Computed values

[r2SCAN] rhombohedral intermetallic Fe6Be6Al [No. 166]: net magnetic moment μ = 1.14 μB per atom
[r2SCAN] cubic manganese hafnium sulfide MnHf2S4 [No. 227]: net magnetic moment μ = 0.61 μB per atom
[r2SCAN] Hf3WN6 [Ia-3]: net magnetic moment μ = 0.00 μB per atom
[r2SCAN] CaCoCrVSe6 [C2/m] (remark: the magnetic order is undecided): net magnetic moment μ = 0.42 μB per atom
[r2SCAN] orthorhombic ZnGeO2 [No. 29]: net magnetic moment μ = 0.00 μB per atom
[r²SCAN+rVV10] monoclinic gold tantalum oxide AuTaO4 [No. 15]: net magnetic moment μ = 0.00 μB per atom
[r2SCAN] orthorhombic intermetallic SrTi3Ag5 [No. 63]: net magnetic moment μ = 0.00 μB per atom
[r2SCAN] orthorhombic intermetallic TcRu3 [No. 25]: net magnetic moment μ = 0.00 μB per atom
[r2SCAN] monoclinic cerium europium erbium nitride Ce3EuErN5 [No. 11] (remark: 4f moments left out; the magnetic order is undecided): net magnetic moment μ = 0.84 μB per atom
[r2SCAN] trigonal lutetium oxide Lu4O5 [No. 147]: net magnetic moment μ = 0.00 μB per atom
[PBEsol] KSr5Ti4V2N12 [P4mm]: net magnetic moment μ = 0.00 μB per atom
[r2SCAN] rhombohedral scandium rhodium tungsten oxide ScRhW3O12 [No. 148]: net magnetic moment μ = 0.00 μB per atom
[r2SCAN] trigonal molybdenum phosphide Mo11P [No. 164]: net magnetic moment μ = 0.00 μB per atom
[r2SCAN] orthorhombic ZrGeO [No. 63]: net magnetic moment μ = 0.00 μB per atom
[r²SCAN+rVV10] BaTe [Pm-3m]: net magnetic moment μ = 0.00 μB per atom
[r2SCAN] orthorhombic lithium platinum hydride LiPtH3 [No. 63]: net magnetic moment μ = 0.00 μB per atom
[r2SCAN] tetragonal scandium gallium arsenide ScGa5As [No. 129]: net magnetic moment μ = 0.00 μB per atom
[r2SCAN] monoclinic zinc indium nitride Zn3InN3 [No. 3]: net magnetic moment μ = 0.00 μB per atom
[r²SCAN+U] monoclinic cobalt chromium zirconium oxide CoCrZrO5 [No. 9]: net magnetic moment μ = 0.12 μB per atom
[r²SCAN+U] Ni3NbO6 [P21/c]: net magnetic moment μ = 0.00 μB per atom
[r2SCAN] tetragonal intermetallic WPt3 [No. 139]: net magnetic moment μ = 0.00 μB per atom
[r²SCAN+U] triclinic iron titanium oxide Fe3TiO6 [No. 1]: net magnetic moment μ = 0.40 μB per atom
[r2SCAN] monoclinic copper niobium oxide Cu3NbO4 [No. 13]: net magnetic moment μ = 0.00 μB per atom
[r²SCAN+rVV10] MnWSiS6 [P21/c]: net magnetic moment μ = 0.00 μB per atom
[r2SCAN] YbMnSiO5 [P-1] (remark: the magnetic order is undecided): net magnetic moment μ = 0.07 μB per atom
[r²SCAN+U] NaVO(AsO4) [P21/c]: net magnetic moment μ = 0.00 μB per atom
[r²SCAN+rVV10] In2Ge3Sb2 [P3]: net magnetic moment μ = 0.00 μB per atom
[r2SCAN] Mn3Co2Ge5 [P21/m] (remark: the magnetic order is undecided): net magnetic moment μ = 0.91 μB per atom
[r2SCAN] monoclinic scandium aluminum oxide ScAl3O6 [No. 9]: net magnetic moment μ = 0.00 μB per atom
[r2SCAN] monoclinic barium chromium telluride BaCr2Te4 [No. 11] (remark: the magnetic order is undecided): net magnetic moment μ = 0.86 μB per atom
[r2SCAN] rhombohedral aluminum niobium oxide Al3NbO6 [No. 166]: net magnetic moment μ = 0.00 μB per atom
[r2SCAN] Ca2NiCoN2 [Pmmm]: net magnetic moment μ = 0.00 μB per atom